Computed values

Q: What does r²SCAN-D4//ωB97X-D3(BJ) give for gaseous TiF2Cl (name: chlorodifluorotitanium)?
A: The ionisation energy (vertical) is 9.21 eV.

Task: estimate the CCSD(T)//ωB97X-D3(BJ) result for gaseous MnI(CO)2 (name: dicarbonyliodomanganese) (remark: not checked against measurements).
Answer: ionisation energy (vertical) 7.16 eV, AIE 6.77 eV and adiabatic EA 1.85 eV

Q: What does ωB97M-V//ωB97X-D3(BJ) give for gaseous GeBrI (name: bromoiodogermylene)?
A: The ionisation energy (vertical) is 9.36 eV.

Task: estimate the CCSD(T)//ωB97X-D3(BJ) result for gaseous ReO2Me (name: methyldioxorhenium).
Answer: ionisation energy (vertical) 9.19 eV

Task: estimate the CCSD(T)//ωB97X-D3(BJ) result for gaseous Mo(NCMe)2 (name: bis(acetonitrile)molybdenum) (remark: not checked against measurements).
Answer: ionisation energy (vertical) 3.93 eV, AIE 3.93 eV, adiabatic EA 0.57 eV and E(neutral) − E(anion) at the anion's equilibrium geometry 1.50 eV

Q: What does PBE0-D3(BJ)//ωB97X-D3(BJ) give for gaseous Hf(OH)2 (name: dihydroxohafnium) (remark: not checked against measurements)?
A: The ionisation energy (vertical) is 6.85 eV, the AIE is 6.37 eV, the adiabatic EA is 0.25 eV and the E(neutral) − E(anion) at the anion's equilibrium geometry is 0.50 eV.

Task: estimate the r²SCAN-D4//ωB97X-D3(BJ) result for gaseous MoCp(OMe) (name: (cyclopentadienyl)(methoxo)molybdenum) (remark: not checked against measurements).
Answer: ionisation energy (vertical) 6.03 eV, AIE 5.85 eV, vertical first electron affinity 0.30 eV, adiabatic EA 0.36 eV and E(neutral) − E(anion) at the anion's equilibrium geometry 0.33 eV

Q: What does ωB97M-V//ωB97X-D3(BJ) give for gaseous MoOF2 (name: difluorooxomolybdenum) (remark: not checked against measurements)?
A: The ionisation energy (vertical) is 10.11 eV, the AIE is 9.61 eV, the vertical first electron affinity is 1.61 eV, the adiabatic EA is 1.73 eV and the E(neutral) − E(anion) at the anion's equilibrium geometry is 1.82 eV.

Q: What does B2GP-PLYP-D3(BJ)//ωB97X-D3(BJ) give for gaseous GaI3 (name: gallium triiodide)?
A: The ionisation energy (vertical) is 9.58 eV.

Q: What does CCSD(T)//ωB97X-D3(BJ) give for gaseous SnS (name: tin monosulfide) (remark: not checked against measurements)?
A: The ionisation energy (vertical) is 9.56 eV, the AIE is 9.24 eV, the vertical first electron affinity is 0.77 eV, the adiabatic EA is 0.93 eV and the E(neutral) − E(anion) at the anion's equilibrium geometry is 0.94 eV.

Task: estimate the B2GP-PLYP-D3(BJ)//ωB97X-D3(BJ) result for gaseous FeBr2(CO)2 (name: dibromodicarbonyliron) (remark: not checked against measurements).
Answer: ionisation energy (vertical) 8.99 eV

Q: What does ωB97M-V//ωB97X-D3(BJ) give for gaseous MnF3 (name: manganese trifluoride) (remark: not checked against measurements; the double hybrid and the other functionals disagree)?
A: The ionisation energy (vertical) is 12.69 eV.

Task: estimate the r²SCAN-D4//ωB97X-D3(BJ) result for gaseous Ir(SiH3) (name: (silyl)iridium) (remark: not checked against measurements).
Answer: ionisation energy (vertical) 8.61 eV, adiabatic IE with rearrangement upon ionization 7.10 eV, vertical first electron affinity 1.74 eV, adiabatic EA 1.91 eV and E(neutral) − E(anion) at the anion's equilibrium geometry 1.98 eV

Q: What does B2GP-PLYP-D3(BJ)//ωB97X-D3(BJ) give for gaseous Ru(NMe2) (name: (dimethylamido)ruthenium) (remark: not checked against measurements; not a one-electron transition, so may not be a spectrum's first strong band)?
A: The ionisation energy (vertical) is 6.80 eV.

Task: estimate the ωB97M-V//ωB97X-D3(BJ) result for gaseous AlBr3(NHMe2) (name: tribromo(dimethylamine)aluminium) (remark: not checked against measurements).
Answer: ionisation energy (vertical) 9.96 eV, AIE 9.33 eV, adiabatic EA 0.03 eV and E(neutral) − E(anion) at the anion's equilibrium geometry 1.76 eV

Q: What does r²SCAN-D4//ωB97X-D3(BJ) give for gaseous Zn(acac) (name: (acetylacetonato)zinc) (remark: not checked against measurements)?
A: The ionisation energy (vertical) is 7.56 eV, the AIE is 6.92 eV, the vertical first electron affinity is 0.78 eV, the adiabatic EA is 1.25 eV and the E(neutral) − E(anion) at the anion's equilibrium geometry is 2.29 eV.